Simulation summary

CdPb (I4_1md, tetragonal) by DFT (r2SCAN) → width of the hyperbolic range of photon energy 0.00 eV, chroma C* 3, lightness L* 88, redness a* 3, yellowness b* 1, least plasma energy over polarisations 6.05 eV
Au6SnGe3Si6P12 (R3m, rhombohedral) by DFT (r2SCAN) → net moment 0.00 μB/atom
Ga3AsS3 (Pmn2_1, orthorhombic) by r2SCAN+rVV10 → lattice thermal conductivity along a at 300 K by the Boltzmann equation in r2SCAN 18.27 W/(m K), lattice thermal conductivity along b at 300 K by the Boltzmann equation in r2SCAN 4.76 W/(m K), lattice thermal conductivity along c at 300 K by the Boltzmann equation in r2SCAN 9.09 W/(m K), free path beyond which half of the heat is carried at 300 K by the Boltzmann equation in r2SCAN 88.1 nm, mean lattice thermal conductivity with one isotope of each element at 300 K by the Boltzmann equation in r2SCAN 10.87 W/(m K), share of the heat-carrying phonons' scattering that is by four-phonon collisions at 300 K by the Boltzmann equation in r2SCAN 12.3 %
U2Fe2C3 (C2/m, monoclinic), (31-1) slab by DFT (r2SCAN) → work function 3.07 eV
BaPr2Te2F4 (I4/mmm, tetragonal), wavelength: 193 by HSE06 with independent particles → absorption coefficient at 193 nm on HSE06's bands 96.86 per μm, electronic permittivity by independent particles on HSE06's bands 5.82
Mg6SnS8 (Fm-3m, cubic) by hybrid DFT (HSE06) → energy of formation -1.36 eV/atom
RhVO4 (I4_1md, tetragonal) by DFT (r2SCAN) → density 5.96 g/cm³, energy above competing phases 24 meV/atom, cohesive energy 5.41 eV/atom
ScZrSb2 (P4/mmm, tetragonal) by r2SCAN+rVV10 → net moment 0.00 μB/atom